DFT results

Crystal, Space group, Theory, Remark, Formation energy [eV/atom]
Hf2Ti2CrN4, #8, GGA-PBEsol, -, -1.53
Li4BaAs2, R-3m, r²SCAN, -, -1.00
Mg2NiSi, #194, r²SCAN+rVV10, doubtful: it includes the strain energy of another functional's geometry, -0.27
Sr2PdGe2, C2/m, DFT-LDA, doubtful: it includes the strain energy of another functional's geometry, -0.76